Computed values

formula; system; theory; remark; lower limit of log10 of the uptake rate on oxidised Ru over that on SiO2 (150 °C); lower limit of log10 of the uptake rate on oxidised Ru over that on SiO2 (250 °C); lower limit of log10 of the uptake rate on oxidised Ru over that on SiO2 (350 °C); upper limit of log10 of the uptake rate on oxidised Ru over that on SiO2 (150 °C); upper limit of log10 of the uptake rate on oxidised Ru over that on SiO2 (250 °C); upper limit of log10 of the uptake rate on oxidised Ru over that on SiO2 (350 °C)
disordered RuO2 overlayer on Ru(0001) (3.8 OH per nm², a model of ruthenium's native oxide) versus amorphous SiO2 with 4.1 OH per square nanometre; initial uptake of tricarbonyl(1,3-cyclohexadiene)ruthenium with no inhibitor, P_prec = 10 Pa; transition-state theory on rev-vdW-DF2//r2SCAN+rVV10 (no better than guessing on published processes); "this method missed its lab check on sticking probabilities; first steps on ideal surfaces, not a film's selectivity; one patch of a glass that a learned potential made; the limits are for a further step that takes 1 s or no time; the slab has a lower form; this approach missed its lab check on selectivity; uptake on SiO2 may be too low"; -2.2; -2.4; -2.0; 12.7; 12.0; 9.8